## Ba3Mg3Ag2 in Pnma
r²SCAN results
density of states at the Fermi energy: 0.62 per eV per atom

## Pd2Cu2Au in C2/m
r²SCAN results
density of states at the Fermi energy: 0.30 per eV per atom

## Zr3Co2Rh in P4/mmm
r²SCAN results
density of states at the Fermi energy: 0.62 per eV per atom

## Li2Ba3TaO6 in P-3m1
r²SCAN results
density of states at the Fermi energy: 0.13 per eV per atom